Calculated properties

ordered Na0.8Li0.2F (R-3m), point defect Hg_Na (site 1 of 2), substituted fraction x = 1/12 by GGA-PBEsol (remark: doubtful) -> relative change in volume per atom 3.940 %
GeN4Si2 (P2_1/m), point defect Sb_Ge, substituted fraction x = 1/4 by GGA-PBEsol (remark: doubtful) -> relative change in volume per atom 3.626 %
Co5Fe (Cm), point defect Ru_Co (site 6 of 10), 3.33% Ru-doped by GGA-PBEsol (remark: doubtful: the cell may not be fully relaxed) -> relative change in volume per atom 0.816 %
VMo2NbO8 (Pmmm), Bi substituting for Mo (site 1 of 2), 25% Bi by GGA-PBEsol (remark: doubtful) -> relative change in volume per atom 6.479 %
Li3NbS4 (P-43m), Cu substituting for Li, 1 in 12 by r²SCAN (remark: doubtful) -> relative change in volume per atom -2.948 %